DFT results

When LaCoSi3 (space group No. 42) is calculated with PBEsol+DMFT, the largest lasting moment of a d shell in the paramagnet is 0.065 μB, the largest instantaneous moment of a d shell is 1.340 μB and the mass enhancement of the quasiparticles is 1.099.